Simulation summary

Calculations on Y$_3$Sc$_3$RhPbSi [P-6, No. 174] with PET-OMAD-S (machine-learned potential) yield a transverse speed of sound in a polycrystal of 2.494 km/s and an elastic Debye temperature of 290.1 K. Calculations on a (010) film of CaAgGe2 (about 8 Å thick (on the ordered crystal's own axes), with Cu for the outermost Ag) with hybrid DFT (HSE06) yield a calculated band gap of 0.0 eV. Calculations on Zn$_3$V$_2$O$_8$ [R-3m, No. 166] with DFT (PBEsol) yield a formation energy of -2.0 eV per atom. Calculations on a neutral Rh monovacancy (site 1 of 4) in Mn$_2$Rh$_9$Cu [P4/mmm, No. 123] (simulation box of 48 atoms) with DFT (PBEsol) yield a density of states within about 0.4 eV of the Fermi level of 1.257 states/eV per atom, a spin polarisation near the Fermi level of 26.21 %, a net spin moment of the cell of 16.56 μB and a largest spin moment on one atom of 2.568 μB.